First-principles data

Within PBEsol, Pb3SSe2 (Immm, No. 71) is found to have a ΔHf of -0.54 eV atom⁻¹.
SiC (P6_3/mmc, No. 194) was studied in PBEsol, where its ΔHf equals 0.44 eV atom⁻¹. When SiC (3C, F-43m) is measured, the formation enthalpy is -0.325 eV/atom (298 K).
Ni2CoPtSi4 (Pm, No. 6) was studied in PBEsol, where its ΔHf equals -0.66 eV atom⁻¹.
Ba2HgB2O6 (R-3m) was studied in PBE, where its ΔHf equals -2.24 eV atom⁻¹.